Simulation summary

Calculations on a C atom (in C8H21HfN2; bonded to 2 H, N and C; C-N 1.46 Å, C-C 1.53 Å; one of 3 alike) of the adsorbed product of the step O-Hf(NEt2)3* → O-HfH(NEt2)2* + EtN=CHMe (earlier: Hf(NEt2)4 binds at O-H and loses NEt2 as HNEt2) on α-cristobalite SiO2 (101) with silanol number αOH = 4.9 nm⁻² (single silanols) (surface concentration Γ = 0.61 nm⁻²) with r²SCAN ΔSCF on r²SCAN+rVV10 geometries (remark: not checked against measurements; the product may have lower forms) yield a core-level C 1s binding-energy shift (relative to C bonded to 2 H, N and C in gaseous Hf(NEt2)4) of -0.04 eV, an initial-state part of the C 1s shift (relative to C bonded to 2 H, N and C in gaseous Hf(NEt2)4) of 0.43 eV and a final-state (screening) part of the C 1s shift (relative to C bonded to 2 H, N and C in gaseous Hf(NEt2)4) of -0.47 eV.